Simulation summary

Formula & Symmetry & Method & Volume [Å³ per atom] \\
\hline
Al1 Ti8 & I4/mmm, #139 & r²SCAN & 17.1 \\